DFT results

## TiMo<sub>2</sub>Si<sub>2</sub>C<sub>5</sub> [R3m, rhombohedral], neutral point defect V<sub>Si</sub> (site 1 of 2), 40 atoms per supercell, pure elements as reference
rev-vdW-DF2 results
remark: doubtful: it includes the strain energy of another functional's geometry
defect formation enthalpy ΔH<sub>f</sub>: 5.73 eV

## CaSnSe2 [P4/mmm]
PBEsol results
second-order elastic constant C<sub>44</sub>: 16.20 GPa
ν<sub>H</sub>: 0.271
isotropic aggregate V<sub>P</sub>: 4.300 km/s
v<sub>t</sub> (polycrystal): 2.410 km/s
elastic-constant Debye temperature T<sub>D</sub>: 269.6 K

## La4SnSb2 [I-42d]
HISS results
density of states within about 0.4 eV of the Fermi energy: 0.769 states/eV per atom

## Pd<sub>4</sub>Zn<sub>2</sub>GaSn [P4/mmm, tetragonal], neutral point defect Sn<sub>Pd</sub>, 32-atom supercell
r2SCAN results
density of states within about 0.4 eV of the Fermi energy: 0.317 states/eV per atom

## La<sub>3</sub>Y<sub>2</sub> [R-3m, rhombohedral]
HSE06 results
density of states within about 0.2 eV of the Fermi energy: 1.029 states/eV per atom

## K3Na3Bi2 [P3m1], Rb substituting for K (next to 4 Bi, 1 K and 6 Na), 1 in 12
PBEsol results
substitution energy E<sub>sub</sub>: 0.13 eV

## Ca<sub>2</sub>ScPt<sub>7</sub>P<sub>3</sub> [I-4m2, tetragonal], neutral point defect V<sub>Pt</sub> (site 3 of 4), 26 atoms per supercell, pure elements as reference
PBEsol results
defect formation enthalpy ΔH<sub>f</sub>: 1.91 eV

## YPtAs [P6<sub>3</sub>/mmc, hexagonal]
PBEsol results
density of states within about 0.4 eV of the Fermi energy: 0.278 states/eV per atom